First-principles data

At the r²SCAN level, InPSTe2 (space group #44) (external pressure of 0.5 GPa) shows a lattice constant a of 3.987 Å, a lattice constant b of 5.708 Å, a lattice constant c of 23.91 Å, a density of 5.287 g/cm³, a mean distance to the nearest neighbour of 2.697 Å and a shortest distance from S to its first shell of neighbours of 2.611 Å.

According to HSE, NiAgSn6 (space group P-3) (remark: doubtful: it includes the strain energy of another functional's geometry) has an energy relative to the R-3 order of 30.52 meV/atom.

According to r2SCAN-L, C8H6N2O2S4 (space group #2) has a calculated smallest direct gap of 1.397 eV.

According to r²SCAN, B5PBi2Sb2 (space group I-4m2) has a lattice constant a of 3.671 Å, a lattice constant c of 26.18 Å, a density of 7.025 g/cm³ and a mean distance to the nearest neighbour of 2.230 Å.

According to PET-OMAD-S (machine-learned potential), ordered HgSe0.125Te0.875 (space group #25) (-2.4% isotropic strain within the (001) plane) has an energy relative to the unstrained cell of 3.695 meV/atom and a mean in-plane stress, positive in tension of -0.769 GPa.

At the DFT-LDA level, Sc4Au3Cu (space group #123) shows a density of states within about 0.2 eV of the Fermi level of 0.790 states/eV per atom.

According to GGA-PBEsol, Li2BaGeS3Se (space group #8) has a mean electron mass of 0.41 m_e.

According to HISS, chromium heminitride (space group #141) has a calculated band gap of 0.0 eV. Experiment gives Cr2N (P-31m) a band gap of 0 eV (metallic, no gap).

At the rVV10 level, C6H12Se2 (space group #2) shows an energy of formation of -0.1 eV/atom.

According to MACE-MPA-0 (machine-learned potential), Zn2SeS (space group P-4m2) has a volume of 22 Å³/atom.

At the rev-vdW-DF2 level, WVSTe3 (space group P3m1) (on the lattice of WMoSTe3) shows a density of states within about 0.4 eV of the Fermi level of 0.454 states/eV per atom, a spin polarisation near the Fermi level of -12.26 % and a largest spin moment on one atom of 0.761 μB.

At the HSE level, Sc2BiSb (space group #194) (remark: doubtful: it includes the strain energy of another functional's geometry) shows an energy relative to the P3m1 order with 25% unlike pairs of -5.055 meV/atom.

According to rVV10, C2Cl4N3P (space group Cmcm) (+1% biaxial strain in the (001) plane) has a calculated band gap of 3.5 eV.

According to DFT-LDA, VNi2Si2 (space group I4/mmm) has a density of states within about 0.2 eV of the Fermi level of 0.863 states/eV per atom and a largest spin moment on one atom of 0.000 μB.

At the SevenNet-l3i5 (machine-learned potential) level, Pb7S2SeTe4 (space group #160) (remark: without LO-TO splitting) shows a top optical phonon of 191 cm-1.

According to DFT-LDA, BaPtTeS6 (space group #162) has a density of states within about 0.4 eV of the Fermi level of 0.651 states/eV per atom.